Relaxed structures from a DFT study of the etch step (*O)3SiF + H(g) → (*O)2SiHF + *O• (H• breaking the Si-O back bond, from the Si side) on α-cristobalite SiO2(101) with 4.9 F per nm²

They can include metastable forms, forms that only their symmetry keeps from distorting, and reference structures, such as a clean host or a free molecule. Many lattices were held, and may come from another functional. Learned potentials proposed many of the starting structures, and made any amorphous part.

A slab (8 F, 9 H, 56 O and 32 Si atoms, net moment 1 μB), relaxed in r2SCAN+rVV10 with the first 40 atoms held:
105
Lattice="12.8567 0 0 -2.0524 12.6918 0 0 0 22.5" pbc="T T F"
H 7.08 2.814 6
H 3.353 5.987 6
H -0.375 9.16 6
H 8.755 12.333 6
H 1.73 0.184 6.474
H 10.859 3.357 6.474
H 7.132 6.53 6.474
H 3.405 9.703 6.474
O 5.86 1.102 7.332
O 2.133 4.275 7.332
O 11.262 7.448 7.332
O 7.535 10.621 7.332
Si 6.589 2.542 7.355
Si 2.862 5.715 7.355
Si -0.866 8.888 7.355
Si 8.264 12.061 7.355
Si 2.254 0.295 7.843
O 9.267 0.518 7.774
Si 11.383 3.467 7.843
O 5.539 3.691 7.774
Si 7.656 6.64 7.843
O 1.812 6.864 7.774
Si 3.929 9.813 7.843
O 10.941 10.037 7.774
O 0 2.816 7.898
O 9.129 5.989 7.898
O 5.402 9.162 7.898
O 1.675 12.335 7.898
Si 5.232 0.017 8.345
O 2.383 1.84 8.29
Si 1.505 3.19 8.345
O 11.512 5.013 8.29
Si 10.634 6.363 8.345
O 7.785 8.186 8.29
Si 6.907 9.536 8.345
O 4.058 11.358 8.29
O 7.806 2.577 8.414
O 4.078 5.75 8.414
O 0.351 8.923 8.414
O 9.481 12.096 8.414
Si 9.104 1.719 8.846
Si 5.377 4.892 8.845
Si 1.65 8.065 8.845
Si 10.779 11.238 8.845
O 10.408 2.673 8.867
O 6.681 5.847 8.868
O 2.955 9.02 8.868
O -0.773 12.193 8.867
O 5.264 0.648 9.833
O 1.54 3.822 9.833
O 10.667 6.991 9.834
O 6.937 10.165 9.834
O 8.899 1.125 10.331
O 5.168 4.298 10.33
O 1.445 7.469 10.33
O 10.577 10.643 10.33
Si 4.711 0.37 11.322
O 0.244 2.107 11.311
Si 0.985 3.544 11.322
O 9.373 5.275 11.318
Si 10.111 6.713 11.323
O 5.64 8.448 11.31
Si 6.381 9.884 11.322
O 1.915 11.627 11.314
O 3.666 1.527 11.733
O -0.062 4.701 11.731
O 9.066 7.871 11.732
O 5.332 11.037 11.735
Si 9.514 1.273 11.82
Si 5.784 4.45 11.818
Si 2.057 7.623 11.819
Si -1.669 10.797 11.821
O 10.987 0.617 11.879
O 7.255 3.789 11.875
O 3.527 6.959 11.885
O -0.199 10.135 11.888
O 9.653 2.826 12.246
O 5.931 6.003 12.238
O 2.205 9.177 12.233
O -1.522 12.351 12.237
Si 12.493 0.993 12.302
Si 8.76 4.161 12.308
Si 5.034 7.336 12.305
Si 1.31 10.511 12.305
O 5.927 0.408 12.382
O 2.197 3.582 12.386
O 11.325 6.754 12.386
O 7.594 9.922 12.386
O 8.539 0.486 12.83
Si 3.503 2.732 12.796
O 4.803 3.678 12.834
Si -0.226 5.905 12.795
O 1.074 6.852 12.833
Si 8.902 9.077 12.795
O 10.201 10.025 12.832
Si 5.177 12.246 12.796
F 12.526 1.565 13.768
F 8.789 4.736 13.772
F 5.07 7.909 13.77
F 1.35 11.079 13.772
F 3.299 2.144 14.235
F -0.433 5.316 14.233
F 8.7 8.489 14.234
F 4.967 11.663 14.236
H 6.993 2.355 14.535
